Computed values

| Formula | System | Functional | Remark | Result |
|---|---|---|---|---|
| Li and Ti co-doped wurtzite GaN (8.33% and 16.7% of cation sites, respectively) | σ = 0, Ga36Ti8Li4N48 SQS (one configuration), homogeneous P reversal, wurtzite → h-BN-like → inverted wurtzite | HSE06 on r2SCAN+rVV10 geometries | not checked against measurements | switching barrier 294.7 meV per formula unit |
| a-InZnO (In:Zn = 5:1) | In atom (bonded to 5 O; 2.05 Å from the defect) at an O vacancy (charge +2; the missing O was bonded to 3 In; nearest metals In at 1.9 Å, In at 2.0 Å, In at 2.2 Å, In at 3.7 Å and In at 3.9 Å) | LAK on r2SCAN geometries | such values missed their lab check, which had only other elements; a learned potential made the glass | quadrupole coupling C_Q of ¹¹⁵In -349 MHz |
| Mg and Si co-doped wurtzite AlN (16.7% and 16.7% of cation sites, respectively) | (0001) film, -1% biaxial strain, Al32Mg8Si8N48 SQS cell, homogeneous polarization switching via the h-BN-like structure | r2SCAN+rVV10 | - | mean travel of the anions relative to the cations 1.211 Å; effective charge of an anion over its travel -2.96 e |
| reaction RhCp(CO)2(g) + 29/4 O2(g) → Rh(s) + 7 CO2(g) + 5/2 H2O(g) | - | r2SCAN+rVV10//rev-vdW-DF2 | this method missed its lab check, putting depositions too far uphill | electronic reaction energy -31.19 eV; reaction free energy with each gas at 1 bar (200 °C) -31.39 eV; reaction free energy with each gas at 1 bar (300 °C) -31.48 eV; reaction free energy with each gas at 1 bar (400 °C) -31.58 eV |
| clean GaN(10-10) surface | reaction NH3(g) → NH2* + H* (dissociative adsorption; NH2 goes to the Sc atom and H to the N atom) at two bonded surface atoms (bare Sc and bare N), lateral cell area of 1.32 nm² | r2SCAN+rVV10 | - | N-Sc distance at the transition state (a bond that the reaction forms) 2.17 Å; H-N distance at the transition state (a bond that the reaction forms) 1.34 Å; N-H distance at the transition state (a bond that the reaction breaks) 1.32 Å; lower bound on the transition state's imaginary frequency 1371 cm-1 |
| single S adatom on the Au(111) surface | - | GGA-PBEsol | not checked against measurements | adsorption energy from the free atom (negative if bound) -4.199 eV |
| Σ51 (117)[1-10] symmetric tilt grain boundary in fcc Cu | tensile test normal to the boundary, 0 K, zero in-plane strain, 48-site bicrystal, min. width 2.5 Å, GB separation 12 Å, 450 eV cutoff, strain defined on the clean bicrystal length | r²SCAN | not fully relaxed | radius of the largest void, to the nearest nucleus (at 24% strain) 3.3 Å; largest lateral slip between neighbouring atoms (at 24% strain) 3.3 Å |
| originally bare, Si–O–Si-bridged α-quartz SiO2(0001) to which HF has been added at 0.7 per nm² | recoil ejection of SiF from the surface, T = 0 K, supercell area 1.44 nm², one trajectory following a 23.94 eV outward normal recoil of the whole SiF species, with its Si atom 1.52 Å deeper than the topmost atom and 3 Si–O bonds to the surface | r2SCAN molecular dynamics | - | magnetic moment within the SiF's atomic spheres (at 5.48 fs) 0.00 μB; magnetic moment within the SiF's atomic spheres (at 11.2 fs) 0.00 μB; magnetic moment within the SiF's atomic spheres (at 18.69 fs) 0.38 μB; magnetic moment within the SiF's atomic spheres (at 27.58 fs) 0.04 μB; magnetic moment within the SiF's atomic spheres (at 36.5 fs) 0.01 μB; magnetic moment within the SiF's atomic spheres (at 48.49 fs) 0.01 μB |